Q: What does HSE06 give for an I-on-Cl substitution (ICl) in cubic Cd1 Cl6 Cs2 Sn1 (Fm-3m, no. 225) (1 in 18) (remark: doubtful: it includes the strain energy of another functional's geometry)?
A: The substitutional energy is 0.9 eV.

Task: estimate the r2SCAN result for a Nb-on-W substitution (NbW) (next to 10 Si) in tetragonal Ge1 Si7 Ta1 W3 (P4mm, no. 99) (8.33% Nb).
Answer: DOS within ~0.4 eV of E_F 0.219 states/eV per atom

Q: What does HSE06 give for an Ag-on-Pt substitution (AgPt) in hexagonal Cu4 La1 Pt1 (P-6m2, no. 187) (1 in 6)?
A: The substitutional energy is 1.7 eV.

Q: What does optB88-vdW give for an Ag-on-Zn substitution (AgZn) in chalcopyrite ZGP (1 in 10) (remark: doubtful: it includes the strain energy of another functional's geometry)?
A: The substitutional energy is 1.5 eV.